Within GFN1-xTB (tight binding), ordered InP0.75Sb0.25 [Amm2] (+0.75% biaxial strain in the (100) plane) is found to have an E_strained − E_unstrained of 0.912 meV per atom and a mean in-plane stress σ∥ (positive = tensile) of 0.716 GPa.

Cl6 Hf1 Li2 [R-3] (-3% uniaxial strain along [11-20], other dimensions held) was studied in r²SCAN+rVV10, where its E_strained − E_unstrained equals 3.542 meV per atom and its uniaxial stress σ (positive in tension) equals -1.785 GPa.

Within GFN1-xTB (tight binding), C1 Si5 [P3m1] (+1.6% biaxial strain in the (0001) plane) is found to have an E_strained − E_unstrained of 4.821 meV per atom and a mean in-plane stress σ∥ (positive = tensile) of 2.734 GPa.

Al2 N5 Sc2 Y1 [R3m] (-1.5% biaxial strain in the (0001) plane) was studied in r2SCAN, where its E_strained − E_unstrained equals 7.949 meV per atom and its mean in-plane stress σ∥ (positive = tensile) equals -8.095 GPa.

Within PBEsol, Br4 Cs1 In1 Rb2 [P2/m] (+3.6% uniaxial strain along [010], other dimensions held) is found to have an E_strained − E_unstrained of 3.545 meV per atom and a uniaxial stress σ (positive in tension) of 0.758 GPa.

Within PET-OMat-S (machine-learned potential), In1 Ti2 W1 [P4/mmm] (+3% uniaxial strain along [110], other dimensions held) is found to have an E_strained − E_unstrained of 11.81 meV per atom and a uniaxial stress σ (positive in tension) of 6.844 GPa.

Within PET-MAD-S 1.6 (machine-learned potential), antiperovskite Sc3InN [Pm-3m] (-3% uniaxial strain along [111], other dimensions held) is found to have an E_strained − E_unstrained of 10.36 meV per atom and a uniaxial stress σ (positive in tension) of -6.497 GPa.

Ta2AlC MAX phase [P63/mmc] (+2.4% biaxial strain in the (10-10) plane, other dimensions held) was studied in PET-OMAD-S (machine-learned potential), where its E_strained − E_unstrained equals 21.60 meV per atom and its mean in-plane stress σ∥ (positive = tensile) equals 9.617 GPa.

ordered Mg0.5Hg0.5Se [P-4m2] (+3.6% biaxial strain in the (001) plane, other dimensions held) was studied in r²SCAN+SOC, where its E_strained − E_unstrained equals 22.38 meV per atom and its mean in-plane stress σ∥ (positive = tensile) equals 3.366 GPa.

Within PET-MAD-S 1.6 (machine-learned potential), Ca1 Mg1 O2 [Pmmn] (+2.4% biaxial strain in the (001) plane, other dimensions held) is found to have an E_strained − E_unstrained of 12.45 meV per atom and a mean in-plane stress σ∥ (positive = tensile) of 6.836 GPa.

MgCd2S2Te [P3m1] (+1.5% biaxial strain in the (0001) plane) was studied in PBEsol, where its E_strained − E_unstrained equals 2.947 meV per atom and its mean in-plane stress σ∥ (positive = tensile) equals 1.268 GPa.

Within r2SCAN, O1 Zn1 [F-43m] (-1.6% biaxial strain in the (110) plane) is found to have an E_strained − E_unstrained of 4.270 meV per atom and a mean in-plane stress σ∥ (positive = tensile) of -3.475 GPa.